formula & case & functional & remark & result \\
\hline
gas-phase reaction IrCp(CO)(N2) → IrCp(N2) + CO & - & a collision-limit estimate on ωB97M(2)//PBE0-D3(BJ) & not checked against measurements & common logarithm of an upper bound on the high-pressure-limit rate constant in s⁻¹ at 200 °C -12.6; common logarithm of an upper bound on the high-pressure-limit rate constant in s⁻¹ at 300 °C -7.2; common logarithm of an upper bound on the high-pressure-limit rate constant in s⁻¹ at 400 °C -3.4 \\
hydroxylated wurtzite ZnO(0001) with a bridging OH density of 5.6 × 10¹⁴ cm⁻² & N atom (in C6H6N; bonded to H and C, and to Zn of the surface) of the adsorbed product of the step OH* + aniline → NHPh* + H2O, adsorption density 0.92 nm⁻² & r²SCAN on r²SCAN+rVV10 geometries & the slab has an unscreened polarization field; the product may have lower forms & Bader effective charge of nitrogen in the ground state -1.34 e; Bader charge on N in the core-hole state, including the charge of the hole -1.24 e; Bader electron gain ΔN of the adsorbate in response to core ionization (overestimates the transferred charge) 0.22 \\
the reaction Ir(C2H5)F5* → IrF5* + C2H5* on Ir(111) & - & r²SCAN+rVV10//rev-vdW-DF2 & this method puts whole depositions too far uphill & energy of reaction with all species adsorbed separately -0.36 eV \\
O vacancy in a stack of orthorhombic Hf0.5Zr0.5O2 between TiN(111) electrodes & o-Hf$_{0.5}$Zr$_{0.5}$O$_{2}$, interface 1, distance to outer electrode plane 4.4 Å, first shell 2 Hf + 1 Zr, 6.3×10¹³/cm² & HSE06 hybrid DFT & one site in one model; includes a false magnetism of the electrode; unstable Bader basins & defect-to-electrode electron transfer (Bader charge analysis) 0.36 \\
low-density amorphous InGaZnO$_{4}$ (4.75 g/cm³) & O atom (bonded to 1 In and 3 Ga at 1.92 to 2.51 Å), quenched structure 1, no defects & HSE06 on r²SCAN geometries & such values missed their lab check; a learned potential made the glass & ¹⁷O QCC (C_Q) 3.57 MHz \\
Fe in place of Ti paired with a vacancy of O at the head-to-tail 90° domain wall on (101) in tetragonal PbTiO3 & charge +1, defect at (0.5, 0.5, 0.5) and (1, 0.5, 0.5) of the non-polar parent's cell, one defect per 89 Å² of wall & r²SCAN+rVV10 & - & shortest bond distance around Fe at the energetically preferred domain-wall site 1.95 Å; net Bader charge of Fe at its preferred position at the wall 1.80 e; magnetic moment of Fe (at its best place at the wall) 4.02 μB; shortest iron bond in the energetically preferred domain 1.95 Å; AIM charge of Fe (Bader partitioning) in the domain of lowest energy 1.81 e; magnetic moment of Fe (in its preferred domain) 4.02 μB \\
the reaction SiClF2* → SiF2* + Cl* on Co/Si-terminated CoSi(100) & - & optB88-vdW//rev-vdW-DF2 & the same calculation in rev-vdW-DF2 missed its lab check; the top lies below the separated reactants or products & reaction barrier measured from the adsorbed reactant 0.15 eV \\
the reaction MoO(NH3)Cl2* → MoOCl2* + NH3* on Mo/N-terminated β-Mo2N(001) & - & r²SCAN+rVV10//rev-vdW-DF2 & the same calculation in rev-vdW-DF2 missed its lab check & reaction barrier measured from the adsorbed reactant 0.62 eV \\
water-induced Si–Si bond scission in the SiH$_{2}$(OH)-Si(SiH$_{3}$)$_{3}$ cluster model of silicon in aqueous solution & +3 explicit H2O, pure H2O, direct, no adduct & B3LYP-D4/C-PCM & this method missed its lab check & free energy difference at 25 °C between the two points that fix the ωB97M-V barrier (upper minus lower) 93.9 kJ mol⁻¹ \\
gas-phase reaction Si(CH3)2(N(CH3)2)2 + SiH3OH → Si(CH3)2(OSiH3)(N(CH3)2) + HN(CH3)2 & second reactant: a molecular model of a lone silanol, in its smallest model; surface modeled: silica & PBE0-D3(BJ)//ωB97X-D3(BJ) & not checked against measurements; part of the path wasn't followed, so the barrier may be higher & enthalpy barrier at 298 K with respect to the free reactants on the singlet potential energy surface 41.9 kJ mol⁻¹ \\
wurtzite-structure AlN containing 8.33 at.% indium and 8.33 at.% lanthanum relative to total cations & 0 GPa, Al$_{40}$In$_{4}$La$_{4}$N$_{48}$ quasirandom supercell, single configuration & r²SCAN+rVV10 & - & mass density 4.174 g/cm³; effective IR-active phonon frequency for E ⊥ c 569 1/cm; effective polar phonon frequency along the c axis 522 1/cm \\
[AuCl(H$_{2}$O)] + Cl⁻ = [AuCl$_{2}$]⁻ + H$_{2}$O in water & - & ωB97M-V/SMD//B3LYP-D4 with 12 explicit outer waters plus a DLPNO-CCSD(T) correction found without them & the same calculation in ωB97M-V/SMD missed its lab check; the method's mean absolute error on like measurements is 2.3 log units & binding constant expressed as log10 K at 25 °C 7.4 \\